| Compound | Space group | Functional | Remark | Mixing energy relative to ZnAl2Se4 and ZnAl2S4 in the P-42m structure [meV/atom] |
|---|---|---|---|---|
| ZnAl2SeS3 | Cm | PBEsol+D3 | doubtful: it includes the strain energy of another functional's geometry | 4.588 |